Task: estimate the PBEsol on HSE06 geometries result for the (S_{P}–S_{P}) defect complex in gallium phosphide (GaP) (charge +1, spin 1/2, about C2v symmetry, nucleus: P with 4 Ga at 2.32 to 2.36 Å, 6.0 Å from the atom with the most spin, mean of 2 alike) (remark: this charge is never the stable one; the isotropic part lacks core polarization; in a test radical the isotropic part was over 25% off the all-electron value).
Answer: isotropic ³¹P hyperfine coupling a 65.5 MHz and axial ³¹P hyperfine coupling b (A∥ = a + 2b) 2.57 MHz

Q: What does PBEsol on HSE06 geometries give for C on P's site next to C on P's site in zinc-blende InP (space group F-43m) (charge +1, spin 1/2, about Cs symmetry, nucleus: P with 4 In at 2.55 to 2.57 Å, 2.55 Å from the atom with the most spin, mean of 2 alike) (remark: this charge is never the stable one; the isotropic part lacks core polarization; in a test radical the isotropic part was over 25% off the all-electron value)?
A: The isotropic ³¹P hyperfine coupling a is 75.1 MHz and the axial ³¹P hyperfine coupling b (A∥ = a + 2b) is 11.7 MHz.